Simulation summary

r²SCAN gives AgPdS4 [P2/c] a lightness (L*) of 63, a CIE a* of -4, a b* (CIELAB color) of 7 and a chroma C* of 8.
r²SCAN predicts that monoclinic NiCu4Ga [C2/m] has a lightness (L*) of 85, a CIE a* of -1, a b* (CIELAB color) of 6 and a chroma C* of 6.
r²SCAN gives hexagonal Sr3PdIn3Sn2 [P-62m] a lightness (L*) of 79, a CIE a* of 3, a b* (CIELAB color) of 6 and a chroma C* of 7.
r²SCAN gives tetragonal EuCu2Si2 [I4/mmm] a lightness (L*) of 72, a CIE a* of 1, a b* (CIELAB color) of 5 and a chroma C* of 5.
r²SCAN predicts that hexagonal Ti3SnB [P6_3/mmc] has a lightness (L*) of 71, a CIE a* of 5, a b* (CIELAB color) of -9 and a chroma C* of 10.
r²SCAN predicts that monoclinic La3Pt2Cu4 [C2/m] has a lightness (L*) of 72, a CIE a* of -1, a b* (CIELAB color) of -6 and a chroma C* of 6.
r²SCAN+rVV10 predicts that tetragonal InF (indium(I) fluoride) [P4/nmm] has a lightness (L*) of 72, a CIE a* of -8, a b* (CIELAB color) of -2 and a chroma C* of 8.
r²SCAN gives orthorhombic Sr3Rh2Ge7 [Cmmm] a lightness (L*) of 77, a CIE a* of 1, a b* (CIELAB color) of 5 and a chroma C* of 5.
r²SCAN predicts that tetragonal TiTa2Mo [P4/mmm] has a lightness (L*) of 76, a CIE a* of 5, a b* (CIELAB color) of 1 and a chroma C* of 5.
r²SCAN gives rhombohedral Rh3In3Sn [R-3m] a lightness (L*) of 76, a CIE a* of -3, a b* (CIELAB color) of 10 and a chroma C* of 11.
r²SCAN+rVV10 predicts that La2Te [Cmcm] has a lightness (L*) of 78, a CIE a* of -2, a b* (CIELAB color) of 28 and a chroma C* of 28.
r²SCAN predicts that hexagonal DyAgSi [P-62m] has a lightness (L*) of 74, a CIE a* of 0.00, a b* (CIELAB color) of -2 and a chroma C* of 2.
r²SCAN predicts that orthorhombic CaPtGe [Pnma] has a lightness (L*) of 76, a CIE a* of 1, a b* (CIELAB color) of 19 and a chroma C* of 19.
r²SCAN gives hexagonal Er2Ni12P7 [P-6] a lightness (L*) of 73, a CIE a* of 1, a b* (CIELAB color) of 6 and a chroma C* of 6.
r²SCAN predicts that tetragonal VWMo2 [P4/mmm] has a lightness (L*) of 80, a CIE a* of 2, a b* (CIELAB color) of 0.00 and a chroma C* of 2.
r²SCAN gives orthorhombic Zr3Se [Pnma] a lightness (L*) of 79, a CIE a* of 1, a b* (CIELAB color) of 0.00 and a chroma C* of 1.